formula	case	method	remark	reactant adsorption energy (negative if bound) [eV]	energy of the separated products relative to the separated reactants [eV]	energy of reaction for the most favourable site examined, with reactants and products at infinite separation [eV]	E(adsorbed products) − E(separated reactants) [eV]	E_des of the gaseous product [eV]
α-cristobalite SiO₂(101) slab terminated by 4.9 single Si–OH groups per nm² of surface	etch step (*O)SiF3 + HCOOH(g) → *OH + SiF3(OCHO)(g) (HCOOH breaking the last Si-O back bond; once the site has reacted with 2 HF), 1.63 nm² slab model	rev-vdW-DF2//r2SCAN+rVV10	not checked against measurements	-0.70	0.49	0.41	-0.12	0.62